a CuInP2S6-type monolayer of CuInP2Se6 at the transition state of uniform polarization reversal, the polar form is taken with its dipole pointing up, doped by two symmetric gates, carriers at 300 K, atoms held fixed by DFT-LDA (remark: not checked against measurements) → electronic free energy relative to its polar form with 10×10¹³ holes per cm² -96.11 meV per 10-atom cell, electronic free energy relative to its polar form with 3×10¹³ holes per cm² 8.71 meV per 10-atom cell, electronic free energy relative to its polar form with 1×10¹³ holes per cm² 39.80 meV per 10-atom cell, electronic free energy relative to its polar form with no carriers 55.65 meV per 10-atom cell, electronic free energy relative to its polar form with 1×10¹³ electrons per cm² 55.11 meV per 10-atom cell, electronic free energy relative to its polar form with 3×10¹³ electrons per cm² 50.02 meV per 10-atom cell